When K2CaTiO4 [Pmn21] is calculated with DFT (r2SCAN), the CBM effective mass is 0.69 m₀.